Simulation summary

MnFe₂PdNi₂ intermetallic, thin film exposing the (110) face, ~7 Å thick, indexed on the ordered crystal's axes, outermost Mn replaced by Co | HSE06 | theoretical band gap: 0.00 eV
magnesium cadmium nitride Mg₂CdN₂ [I4/mmm, tetragonal], (110) slab, t_film = 4.4 Å | HSE03 | theoretical band gap: 1.26 eV
Al3GaTeSe3 [Cm] | HSE06+D3(BJ) | theoretical band gap: 1.66 eV
YLaGeSe [R3m, rhombohedral], (112̄0) slab, t_film = 6.3 Å | HSE06 | theoretical band gap: 0.00 eV
VTi₃C₂P₂ [P3m1, trigonal], (112̄0) slab, t_film = 7.8 Å | r2SCAN | theoretical band gap: 0.00 eV
Fe₆In₂Sn₃Pb intermetallic [Imm2, orthorhombic] | HSE06 (remark: not the ground state) | theoretical band gap: 0.00 eV
HfPd₂Au intermetallic [P4/mmm, tetragonal], (110) slab, t_film = 4.8 Å | HSE12s | theoretical band gap: 0.00 eV
cesium gold arsenide Cs₅AuAs₂ [R3̄m, rhombohedral], (112̄0) slab, t_film = 9.2 Å | HSE06 | theoretical band gap: 0.37 eV